orthorhombic ZrRhPdAu (Pmmm, no. 47), ε = +1.6% along [010], all other strain components zero by LDA → mean density of states in a window of roughly ±0.2 eV centred on E<sub>F</sub> 0.224 states/eV per atom, average electron speed at the Fermi level 3.354 10⁵ m/s
monoclinic ordered Pt<sub>4</sub>Sn<sub>0.5</sub>Ge<sub>0.5</sub> (C2/m, no. 12) by HSE06 → mean density of states in a window of roughly ±0.2 eV centred on E<sub>F</sub> 0.371 states/eV per atom
monoclinic Ta<sub>2</sub>Se<sub>3</sub> (P2<sub>1</sub>/m, no. 11), +2.4% (100) biaxial strain by HSE06 → mean density of states in a window of roughly ±0.2 eV centred on E<sub>F</sub> 0.270 states/eV per atom, total energy per atom referenced to zero strain 10.34 meV atom⁻¹, avg. in-plane stress (+ = tension) 3.452 GPa
trigonal MgCd<sub>3</sub>Hg<sub>2</sub>S<sub>6</sub> (P3m1, no. 156), -0.8% strain applied along the [11-20] axis by SevenNet-l3i5+D3(BJ) (machine-learned potential) → lowest q = 0 optical phonon frequency ν<sub>opt</sub> (minus sign if imaginary) 18.02 cm⁻¹